{"compound": "MgHf2Pt4Zn", "space_group": "R-3m", "system": "+1.2% uniaxial strain along [0001]", "method": "DFT-HSE06", "calculated band gap [eV]": 0.00}
{"compound": "monoclinic Cs1 O2 Rb1", "space_group": "C2/c, no. 15", "method": "LAK", "calculated band gap [eV]": 2.24}
{"compound": "monoclinic Ag1 Bi1 Cs1 Rb1", "space_group": "P2_1/m, no. 11", "method": "PET-MAD-S 1.6 (machine-learned potential)", "bulk modulus [GPa]": 15}
{"compound": "tetragonal C5 Ta1 Ti4", "space_group": "I4/m, no. 87", "system": "at 15 gigapascals", "method": "DFT-PBEsol", "volume [Å³/atom]": 9.7}
{"compound": "monoclinic La4 P2 Sb1 Se1", "space_group": "P2/m, no. 10", "method": "MACE-MPA-0 (machine-learned potential)", "remark": "without LO-TO splitting", "highest zone-center phonon [cm-1]": 232}
{"compound": "Ta2CrFe", "space_group": "Pm-3m", "method": "DFT-PBEsol", "density of states within about 0.4 eV of the Fermi level [states/eV per atom]": 0.720, "spin polarisation near the Fermi level [%]": 8.75, "largest spin moment on one atom [μB]": 0.502, "energy relative to the Fm-3m order [meV/atom]": 4.439}
{"compound": "monoclinic Ag7 Au1 Cd2 Sb1", "space_group": "Cm, no. 8", "method": "rMS-RPBEl", "density of states within about 0.4 eV of the Fermi level [states/eV per atom]": 0.267}
{"compound": "monoclinic As2 Au1 Si4", "space_group": "C2/m, no. 12", "method": "DFT-HSE06", "calculated band gap [eV]": 0.00}